Calculated properties

La3AgGeTe7 in P63, at 600 K; r²SCAN+rVV10; 100 × F_cubic/F_harmonic at classical thermal displacements 27; four-phonon percentage of the total scattering rate of heat-carrying phonons 10; percentage contribution of tunneling to thermal conductivity 30
Ni5O6 in C2/m, evaluated at temperature T = 600 K; r²SCAN+U; 100 × F_cubic/F_harmonic at classical thermal displacements 23; four-phonon percentage of the total scattering rate of heat-carrying phonons 9; percentage contribution of tunneling to thermal conductivity 10
La2MgHfO6 in P21/c, at 600 K; DFT (r2SCAN); 100 × F_cubic/F_harmonic at classical thermal displacements 20; four-phonon percentage of the total scattering rate of heat-carrying phonons 10; percentage contribution of tunneling to thermal conductivity 27
MnSeS in R3m, at 600 K; r²SCAN+rVV10; 100 × F_cubic/F_harmonic at classical thermal displacements 26; four-phonon percentage of the total scattering rate of heat-carrying phonons 14; percentage contribution of tunneling to thermal conductivity 0.00
double perovskite Ba2MnWO6 in Fm-3m, at 300 K; r²SCAN+U; 100 × F_cubic/F_harmonic at classical thermal displacements 17; four-phonon percentage of the total scattering rate of heat-carrying phonons 13; percentage contribution of tunneling to thermal conductivity 8
Ba5Ti2N6 in P-1, evaluated at temperature T = 600 K; DFT (r2SCAN); 100 × F_cubic/F_harmonic at classical thermal displacements 21; four-phonon percentage of the total scattering rate of heat-carrying phonons 24; percentage contribution of tunneling to thermal conductivity 54
MnCu7 in Fm-3m, evaluated at temperature T = 300 K; DFT (r2SCAN); 100 × F_cubic/F_harmonic at classical thermal displacements 19; four-phonon percentage of the total scattering rate of heat-carrying phonons 14
paraelectric antimony sulfide iodide, evaluated at temperature T = 300 K; r²SCAN+rVV10; 100 × F_cubic/F_harmonic at classical thermal displacements 17; four-phonon percentage of the total scattering rate of heat-carrying phonons 14; percentage contribution of tunneling to thermal conductivity 7